DFT results

Compound, Case, Method, Remark, Result
Ga-on-Hf substitutional defect near the amorphous HfO2/amorphous InGa3Zn2O8 heterointerface, "6.1 Å into the amorphous HfO2 from interface 1, at a site bonded to 7 O", HSE06 hybrid DFT, one site in one model; a metastable level; this method missed its lab check, "0/-1 CTL referenced to the VBM of amorphous InGa3Zn2O8 1.43 eV; EC − Et (0/-1, a-InGa3Zn2O8) 1.43 eV; 0/-1 CTL referenced to the VBM of amorphous HfO2 0.91 eV; EC − Et (0/-1, a-HfO2) 4.64 eV"
O interstitial near the amorphous Al2O3/amorphous InGa3Zn2O8 interface, "3.6 Å into the amorphous Al2O3 from interface 1, bonded to 1 Al + 1 O at charge +1, bonded to 4 Al at charge -2", r2SCAN meta-GGA, one site in one model; the glass itself may hold the carrier; the same calculation in HSE06 missed its lab check, 0/-2 CTL referenced to the VBM of amorphous InGa3Zn2O8 1.27 eV